DFT results

With harmonic transition-state theory on optB88-vdW//rev-vdW-DF2, we obtain for the surface reaction CF(a) → C(a) + F(a) on the Cu(111) facet (remark: the same calculation in rev-vdW-DF2 missed its lab check on barriers) a log10 of the forward rate constant in s⁻¹ at 200 °C of -4.4, a log10 of the forward rate constant in s⁻¹ at 300 °C of -1.3, a log10 of the forward rate constant in s⁻¹ at 400 °C of 0.9 and a log₁₀(k_−1/s⁻¹), reverse step, per site with θ = 1 for each reacting adsorbate, T = 300 °C of 3.8. Calculations on a silicon divacancy (VSi–VSi) in zinc-blende GeSi (alloy with ordered site occupancy, spin-only moment 1 μ_B at charge state +1, 0 μ_B at charge state 0) with DD-r2SCAN (remark: the same atoms are lower as another defect; it has rearranged away from the named sites; the spin is unsure; may be a broken-symmetry spin state; such values missed their lab check) yield a relaxation energy in charge state +1, from the equilibrium geometry of charge state 0 of 0.05 eV, a Huang–Rhys factor S for relaxation in charge state +1 from the geometry of charge state 0 of 4.8, an effective vibrational energy ħΩ of the charge +1 state along the +1/0 configuration coordinate of 11 meV, a relaxation energy in charge state 0, from the equilibrium geometry of charge state +1 of 0.07 eV, a Huang–Rhys factor S for relaxation in charge state 0 from the geometry of charge state +1 of 5.7 and an effective vibrational energy ħΩ of the charge 0 state along the +1/0 configuration coordinate of 13 meV. With PBE0-D3(BJ)//ωB97X-D3(BJ), we obtain for gaseous SiH2(NMe3) (name: dihydrido(trimethylamine)silicon) (remark: not checked against measurements; the ion is at best metastable) an anion vertical detachment energy (anion consists of loosely bound fragments) of 1.34 eV. With ωB97X-D3(BJ), we obtain for gaseous Zn(NMe2)2⁻ (doublet, anion of: bis(dimethylamido)zinc) (remark: the ion is at best metastable) a Hirshfeld atomic charge of Zn of 0.07 e, a charge per NMe2 ligand (Hirshfeld) of -0.54 e, a Hirshfeld spin population on the Zn atom of 0.75 and a Hirshfeld spin population ρs of each NMe₂ ligand of 0.12. Calculations on the first transition state in the aqueous cleavage of the Nb-N bond of NbO(OH)2-NHNbO(OH)2 (a cluster model of the oxidised surface of a nitride of Nb) by H3PO4 (3 further explicit waters, etchant at 1 mol/L, a path on which the metal first binds the new group; at this point: Nb-O forms) with B3LYP-D4/C-PCM yield a Nb–N distance to the leaving group of 2.138 Å, a magnitude of the imaginary frequency ν‡ of 51 cm⁻¹, a length of the forming Nb–O bond of 3.374 Å and a ∠(forming bond, bond to LG) of 94 degrees. Calculations on the etch step H2O2(g) → H2O (near the surface, with no covalent bond to it) + O (on its neighbour Si and a further Si), with the surface's Si-Si parted (the first reaction of H2O2 near the Si-Si back bond of (*Si)2(*SiH)SiH) on mono-H-terminated Si(100)-(2×1) (one H bonded to each dimer atom) (surface unit cell of 1.18 nm²) with rev-vdW-DF2//r2SCAN+rVV10 (remark: not checked against measurements) yield an energy of adsorption before the reaction step (negative if bound) of -0.27 eV and an energy of reaction, separated reactants to product of -4.67 eV. Calculations on *NbCl2 → *NbCl + *Cl on NbSi2(10-12) (Si-terminated) with harmonic transition-state theory on RPBE//rev-vdW-DF2 (remark: the saddle has no imaginary mode on a rigid slab) yield a log₁₀(k_−1/s⁻¹), reverse step, per site with θ = 1 for each reacting adsorbate, T = 300 °C of 6.5. Calculations on a Ga atom occupying a Si lattice site (GaSi) in hafnium silicate (space group I41/amd) (chemical potentials referenced to the elemental phases) with r2SCAN with HSE06 band edges (remark: not checked against measurements) yield a defect formation energy with EF halfway between the VBM and CBM of 3.66 eV and a favored charge state for the Fermi level at the gap center of -1 e. Calculations on B2LaRu3 (space group P6/mmm) (geometry optimized at the r²SCAN level) with LAK + Boltzmann transport with a constant relaxation time (remark: the same calculation in r2SCAN missed its lab check on Hall coefficients for a constant mean free path) yield a low-field ordinary Hall constant at 295 K for a field applied along the a direction (positive if hole-like) of 1.33 ×10⁻¹⁰ m³/C, a normal Hall coefficient at 295 K in a weak magnetic field parallel to c (negative for n-type conduction) of 0.118 ×10⁻¹⁰ m³/C and a 295 K ordinary Hall coeff. (low field, avg. over directions, − for electrons, + for holes) of 0.923 ×10⁻¹⁰ m³/C. With r2SCAN-D4//ωB97X-D3(BJ), we obtain for gaseous SiH2(C2H4) (name: (ethylene)dihydridosilicon) (remark: not checked against measurements) a VIE of 9.14 eV and an adiabatic ionization potential of 8.26 eV. With PBE0-D3(BJ)//ωB97X-D3(BJ), we obtain for the gas-phase dissociative electron attachment e⁻ + BCl(NH3) → BCl⁻ + NH3 (remark: not checked against measurements) a thermochemical onset at 0 K of 0.26 eV. With PBEsol, we obtain for S substituting for Al at the (101)[010] symmetric tilt grain boundary in θ-CuAl2 (one solute atom per 0.92 nm²) (remark: not checked against measurements; a lower structure of the clean boundary exists) an E_seg,min (from a substitutional site in bulk CuAl2, negative if bound) of -0.41 eV. With HSE06 on r2SCAN geometries (VASP), we obtain for Bi on Ge's site at the intrinsic stacking fault on (111) in Ge (space group Fd-3m) (charge +1) (remark: not checked against measurements) an E_seg at the site nearest the fault plane, negative for binding of -0.067 eV. With r2SCAN + a Boltzmann size-effect model, we obtain for Rh3Ti (space group Pm-3m) ((001)-oriented single crystal, current in the (001) plane at 90° to [100], completely diffuse boundary scattering at the surfaces) (remark: not checked against measurements; its bulk resistivity comes from a calculation that missed its lab check) a resistivity of a 5 nm wide square wire at 295 K of 25.5 μΩ-cm, a resistivity of a 10 nm wide square wire at 295 K of 18.8 μΩ-cm and a resistivity of a 20 nm wide square wire at 295 K of 15.3 μΩ-cm. With r2SCAN with HSE06 band edges, we obtain for a Cu atom occupying a Ti lattice site (CuTi) in rhombohedral barium titanate (remark: such peaks were too low in GaN; this method missed its lab check on levels) a PL band maximum ħω_max for radiative capture of a CBM electron in charge state -1 of 1.56 eV. Calculations on the reaction TaHF4* + H* → TaF4* + H2* on Al-terminated Al3Ta(110) with optB88-vdW//rev-vdW-DF2 (remark: this method puts whole depositions too far uphill) yield a reaction energy E_rxn, non-interacting separate adsorbates of 0.15 eV.